Computed values

ωB97X-D3(BJ) gives the gas-phase ligand exchange SiBr4 + TiCl4 → SiBr3Cl + TiBrCl3 a Si-Cl distance (new bond in the first product) of 2.02 Å, a Si-Cl Mayer bond order (new bond in the first product) of 1.26, a Hirshfeld charge on the Si in the first product of 0.28 e, a Ti-Br distance (new bond in the second product) of 2.30 Å, a Ti-Br Mayer bond order (new bond in the second product) of 1.21 and a Hirshfeld charge on the Ti in the second product of 0.39 e.
ωB97X-D3(BJ) predicts that the exchange reaction RuCl4(g) + SiH2I2(g) → RuCl3I(g) + SiH2ClI(g) has a Si-Cl distance (new bond in the second product) of 2.04 Å, a Si-Cl Mayer bond order (new bond in the second product) of 1.18 and a Hirshfeld charge on the Si in the second product of 0.30 e.